- VNb₂TaO₈ [#44]: MACE-MPA-0 (machine-learned potential) (remark: not the ground state) shear modulus (Hill average) 66.99 GPa, Young's modulus (Hill average) 178.9 GPa, Poisson's ratio (Hill average) 0.336, longitudinal speed of sound in a polycrystal 6.590 km/s, transverse speed of sound in a polycrystal 3.279 km/s, elastic Debye temperature 476.9 K
- NbRh₂Al₃ [#123]: MS-PBEl (remark: doubtful: it includes the strain energy of another functional's geometry) formation energy -0.9 eV/atom